r2SCAN+rVV10 gives a B atom (bonded to 3 F, and to O of the surface) of intact adsorbed BF3 on Ir(111)-(2×2) with 0.25 ML of O in fcc sites (adsorption density 0.98 nm⁻²) (remark: a bond of the surface opens) a shortest B–F bond length of 1.35 Å, a max. B-F bond distance of 1.52 Å, an adsorbate–substrate bond distance d(B–O) of 1.50 Å and a height relative to the topmost heavy atom of the surface before adsorption of 1.5 Å.
r2SCAN+rVV10 gives a B atom (bonded to 3 F, and to O of the surface) of intact adsorbed BF3 on Ru(0001), with a quarter layer of O in hcp hollows (2×2) (coverage 0.99 per nm²) a shortest B–F bond length of 1.35 Å, a max. B-F bond distance of 1.48 Å, an adsorbate–substrate bond distance d(B–O) of 1.54 Å and a height relative to the topmost heavy atom of the surface before adsorption of 1.4 Å.